We ran HSE06 on r2SCAN geometries on interstitial Ag in amorphous AlN (midgap Fermi level) (remark: not checked against measurements; a learned potential made the glass) and found that its energetically favoured charge state is 1 e.
We ran HSE06 on r2SCAN geometries on substitutional Ga on the Si site at the C core of the vacancy Frank partial in silicon carbide [P63mc, No. 186] (4H polytype, b = 1/4[0001], line direction ⟨11-20⟩, fault plane (0001), lowest-energy core found, one defect every 12.3 Å along the line) (remark: not checked against measurements) and found that its equilibrium charge state q at the dislocation core for E_F = E_VBM + E_g/2 is -1 e, its ground-state charge of the defect in bulk material away from the dislocation, E_F at the middle of the band gap is -1 e, its ε(+2/+1) − E_VBM,bulk at the core is 0.84 eV, its ε(+1/-1) − E_VBM,bulk at the core is 1.45 eV and its charge transition level ε(0/-1) in the bulk, relative to the VBM is 0.18 eV.
When Se on P's site at the In core of the 90° Shockley partial in InP [F-43m] (Burgers vector 1/6⟨112⟩, line along ⟨110⟩, glide plane (111), core structure: glide set, with the double-period reconstruction, one defect per 16.7 Å of line) is calculated with HSE06 on r2SCAN geometries (remark: not checked against measurements), the stable q (core site, E_F 64% of the way from VBM to CBM) is 1 e and the equilibrium charge state q in the bulk for E_F = E_VBM + 64% of E_g is 1 e.
We ran PBEsol on r2SCAN geometries on interstitial K in amorphous HfO2 (midgap Fermi level) (remark: not checked against measurements; a learned potential made the glass; this method may prefer other sites) and found that its energetically favoured charge state is 1 e.
When an extra Co atom in amorphous MgSiO3 (Fermi level at mid-gap) is calculated with r2SCAN+rVV10 on r2SCAN geometries (remark: not checked against measurements; a learned potential made the glass), the energetically favoured charge state is 1 e.
We ran r2SCAN+rVV10 on r2SCAN geometries on interstitial Ni in amorphous Ta3N5 (midgap Fermi level) (remark: not checked against measurements; a learned potential made the glass) and found that its energetically favoured charge state is 2 e.
When interstitial La in amorphous MgAl2O4 (midgap Fermi level) is calculated with DD-PBE0 on r2SCAN geometries (remark: not checked against measurements; a learned potential made the glass), the energetically favoured charge state is 3 e.
When an extra La atom in amorphous Ta3N5 (Fermi level at mid-gap) is calculated with HSE06 on r2SCAN geometries (remark: not checked against measurements; a learned potential made the glass), the energetically favoured charge state is 3 e.
When interstitial Cr in amorphous InGaZnO4 (midgap Fermi level) is calculated with DD-PBE0 on r2SCAN geometries (remark: not checked against measurements; a learned potential made the glass), the energetically favoured charge state is 3 e.
When substitutional Se on the As site at the As core of a Lomer dislocation in gallium arsenide [F-43m, No. 216] (Burgers vector 1/2⟨110⟩, line along ⟨110⟩, glide plane (001), core structure: 5/7 ring, one defect per 16.0 Å of line) is calculated with HSE06 on r2SCAN geometries (remark: not checked against measurements; the crystal between the cell's cores is strongly sheared), the stable q (core site, E_F 47% of the way from VBM to CBM) is 1 e and the equilibrium charge state q in the bulk for E_F = E_VBM + 47% of E_g is 1 e.
We ran HSE06 on r2SCAN geometries on Cu interstitial at the Al-core 30° Shockley partial dislocation in aluminum arsenide [F-43m, No. 216] (Burgers vector 1/6⟨112⟩, line along ⟨110⟩, glide plane (111), core structure: glide set, with its core atoms paired along the line, one defect per 16.1 Å of line) (remark: not checked against measurements) and found that its equilibrium charge state q at the dislocation core for E_F = E_VBM + E_g/2 is 1 e and its ground-state charge of the defect in bulk material away from the dislocation, E_F at the middle of the band gap is 1 e.
When interstitial Ru in amorphous CaMgSi2O6 (midgap Fermi level) is calculated with HSE06 on r2SCAN geometries (remark: not checked against measurements; a learned potential made the glass), the energetically favoured charge state is 2 e.